Computed values

Task: estimate the PBEsol result for AuAg(001) surface (Imma, no. 74) (10.1 Å thick layer) (remark: doubtful).
Answer: work function 4.7 eV

Task: estimate the PBEsol result for the (110) surface of Co2PtCu2 (Immm) (8.4 Å film).
Answer: work function 5.2 eV

Q: What does BEEF-vdW give for V₅Mn₆Ge(010) surface (Cmmm, no. 65) (12.0 Å thick layer) (remark: doubtful)?
A: The work function is 4.9 eV.

Q: What does HISS give for the (11-20) surface of LaPd2Ga (R-3m) (13.1 Å film)?
A: The work function is 3.7 eV.

Q: What does PBEsol give for a (111)-oriented film of La₆CSb₂ (film thickness ~12 Å, plane indexed on the ordered lattice, Gd replacing the outermost La atoms)?
A: The work function is 3.4 eV.

Q: What does PBEsol give for Sr₂PdGa₃(11-20) surface (P-6m2, no. 187) (8.7 Å thick layer)?
A: The work function is 3.4 eV.

Q: What does PBEsol give for CdHgS₂(10-10) surface (R-3m, no. 166) (4.7 Å thick layer) (remark: doubtful)?
A: The work function is 5.2 eV.

Q: What does HISS give for Ag₂Te₃(010) surface (Immm, no. 71) (8.7 Å thick layer) (remark: doubtful)?
A: The work function is 3.8 eV.

Q: What does BEEF-vdW give for Ta₂Ti₃C₅(010) surface (Immm, no. 71) (8.7 Å thick layer)?
A: The work function is 4.1 eV.

Task: estimate the WC result for WRh₂(010) surface (Pnma, no. 62) (8.7 Å thick layer).
Answer: work function 4.8 eV

Q: What does HISS give for NiCuZnAl(110) surface (P4mm, no. 99) (6.1 Å thick layer)?
A: The work function is 4.8 eV.

Task: estimate the r2SCAN result for a (11-20)-oriented film of VO (thickness ~9 Å, S replacing the outermost O atoms) (remark: doubtful: the cells may be in different spin or electronic states, so their differences needn't come from the stated change).
Answer: work function 4.3 eV